First-principles data

When Co2P2O7 [P21/c] is calculated with optB88-vdW (remark: doubtful: it includes the strain energy of another functional's geometry), the formation enthalpy is -1.8 eV per atom.